CH3N(CH2)NH adsorbed on Pt(111)
functional: rev-vdW-DF2
nearest-neighbour C_ads–Pt_surf distance: 2.07 Å
nearest-neighbour N_ads–Pt_surf distance: 2.07 Å
length of the longest C-N bond within the adsorbed species: 1.50 Å
N–N bond length in the adsorbate: 1.46 Å